When a Ga atom (bonded to 5 O; 3.51 Å from the defect) at an O vacancy holding one H (charge -1; as H on metal; the missing O was bonded to 3 Ga; nearest metals Ga at 1.6 Å, Ga at 1.7 Å, Ga at 2.1 Å, Ga at 3.2 Å and Ga at 3.6 Å) in amorphous Ga-Zn mixed oxide with a molar Ga-to-Zn ratio of 5:1 is calculated with LAK on r²SCAN geometries (remark: such values missed their lab check; a learned potential made the glass; metals trap two of the electrons), the ⁷¹Ga quadrupole coupling constant (C_Q) is 22.2 MHz.

When a Ga atom (bonded to 5 O; to 4 O without the defect; 3.02 Å from the defect) at interstitial H (charge -1; as a hydroxyl; nearest metals Ga at 2.4 Å, In at 2.4 Å, Ga at 2.5 Å, Zn at 2.6 Å and Ga at 2.7 Å) in amorphous In-Ga-Zn oxide (In:Ga:Zn = 1:4:1) is calculated with r2SCAN meta-GGA (remark: such values missed their lab check; a learned potential made the glass; metals trap two of the electrons, and in HSE06 such forms are almost never as stable as charge +1), the ⁷¹Ga quadrupole coupling constant (C_Q) is 14.1 MHz and the quadrupolar asymmetry is 0.74.

We ran LAK on r²SCAN geometries on a Ga atom (bonded to 4 O; 3.48 Å from the defect) at interstitial H (charge -1; as H on metal; nearest metals Ga at 1.6 Å, In at 2.5 Å, In at 2.8 Å, In at 3.0 Å and Ga at 3.2 Å) in amorphous In-Ga mixed oxide with a molar In-to-Ga ratio of 2:1 (remark: such values missed their lab check; a learned potential made the glass; usually not the lowest form at this charge) and found that its ⁷¹Ga quadrupole coupling constant (C_Q) is -20.9 MHz.

We ran HSE06 on r²SCAN geometries on a Ga atom (bonded to 4 O at 1.83 to 1.88 Å) (the 5th highest in coupling of 5 such) in amorphous In-Ga-Zn oxide (In:Ga:Zn = 2:3:1) (defect-free, quenched sample 3) (remark: such values missed their lab check; a learned potential made the glass) and found that its ⁷¹Ga quadrupole coupling constant (C_Q) is -11.7 MHz.

When a Ga atom (bonded to 4 O; 3.70 Å from the defect) at interstitial H (charge -1; as H on metal; nearest metals Ga at 1.6 Å, In at 2.1 Å, Ga at 3.0 Å, Ga at 3.0 Å and Ga at 3.3 Å) in amorphous In-Ga mixed oxide with a molar In-to-Ga ratio of 1:5 is calculated with HSE06 on r²SCAN geometries (remark: such values missed their lab check; a learned potential made the glass; usually not the lowest form at this charge), the ⁷¹Ga quadrupole coupling constant (C_Q) is 29.9 MHz.

We ran HSE06 on r²SCAN geometries on a Ga atom (with a share of the trapped electrons; neighbours O at 1.86, 1.87, 2.03 and 2.28 Å; nearest metal Ga at 2.40 Å; 3.0 Å from the defect) at interstitial H (charge -1; as a hydroxyl; nearest metals Ga at 2.3 Å, Ga at 2.3 Å, Ga at 2.4 Å, Ga at 2.5 Å and Ga at 2.9 Å) in amorphous-phase Ga2O3 (remark: such values missed their lab check; a learned potential made the glass; metals trap two of the electrons; includes a lasting rearrangement of the glass; the sign means little, as η is near 1) and found that its ⁷¹Ga quadrupole coupling constant (C_Q) is 29.2 MHz and its quadrupolar asymmetry is 0.89.

When a Ga atom (neighbours O at 1.81, 1.89, 2.10 and 2.14 Å; H at 1.60 Å; nearest metal Ga at 2.96 Å; 1.6 Å from the defect) at interstitial H (charge -1; as H on metal; nearest metals Ga at 1.6 Å, Zn at 1.8 Å, Ga at 2.9 Å, Ga at 3.2 Å and Zn at 3.2 Å) in amorphous Ga-Zn mixed oxide with a molar Ga-to-Zn ratio of 2:1 is calculated with HSE06 on r²SCAN geometries (remark: such values missed their lab check; a learned potential made the glass; usually not the lowest form at this charge), the ⁷¹Ga quadrupole coupling constant (C_Q) is -32.7 MHz and the quadrupolar asymmetry is 0.52.